First-principles data

Task: estimate the HSE06-D3(BJ)//r2SCAN+rVV10 result for the reaction B-O-H* + TiCl4 → B-O-TiCl3* + HCl (next cycle's ligand exchange; following O-H* + BCl3 → O-BCl2* + HCl and then O-BCl2* + H2O → O-BCl(OH)* + HCl and then O-BCl(OH)* + H2O → O-B(OH)2* + HCl; the grafted B is bonded to one O of the surface) on α-cristobalite SiO2(101) with a single-silanol density of 4.9 nm⁻² (in-plane supercell area of 1.63 nm²).
Answer: vacuum-referenced LUMO level of the slab after the step and desorption of any gaseous product -4.06 eV